formula  space group  theory  computed direct–fundamental quasiparticle gap difference (G₀W₀, electron–hole interaction neglected) [eV]
Ba(NH₂)₂  I4₁/amd, tetragonal  G0W0@r2SCAN  0.08
H₂SiO₂  P6₁22, hexagonal  G0W0@r2SCAN  0.00
KAl₉O₁₄  P2₁/c, monoclinic  G0W0@r2SCAN  0.02
LiHS  Ama2  G0W0@r2SCAN  0.00
ReO3-type CaHfF₆  -  G0W0@r2SCAN  0.00
Li₄ZrTiO₆  P2/c, monoclinic  G0W0@r2SCAN  0.00
CsAlMo₂O₈  P3̄m1, trigonal  G0W0@r2SCAN  0.00
YCl₃  C2/m, monoclinic  G0W0@r2SCAN  0.09
ordered Ga₂Se₀.₅S₂.₅  Pmm2, orthorhombic  G0W0@r2SCAN  0.00
LaI₃  Cmcm, orthorhombic  G0W0@r2SCAN  0.26
K₂CaP₄O₁₂  I4̄, tetragonal  G0W0@r2SCAN  0.14
InCl  Cmcm, orthorhombic  G0W0@r2SCAN  0.12